With HSE, we obtain for the (201) face of orthorhombic Bi2Se3 (Pnma, No. 62) (top layer Se, then Bi, from the bulk band edges) an ionization potential of 5.62 eV.